Computed values

Experimentally, LaAl2 (Fd-3m) has a formation enthalpy of -36.1 kcal/mol, or -0.522 eV/atom (298 K). Calculations on cubic Laves phase lanthanum dialuminide [Fd-3m] with r2SCAN meta-GGA yield an energy of formation of -0.5 eV/atom.
With r²SCAN+U, we obtain for Cr6GaCu7O14 [R-3] an energy of formation of -1.7 eV/atom.
Experimentally, Al2TiO5 (Cmcm) has a formation enthalpy of -629.9 kcal/mol (298 K). With r2SCAN meta-GGA, we obtain for Al2TiO5 [C2/c] an energy of formation of -3.3 eV/atom.
Calculations on PtCr6 [C2/m] with r2SCAN meta-GGA yield an energy of formation of -0.1 eV/atom.